Computed values

## triclinic Fe3MnBi4O12 [P1, No. 1]
the RPA on the spins' coupling (on r²SCAN+U's orbitals) results
RPA ferromagnetic stabilization energy: -108 meV per magnetic atom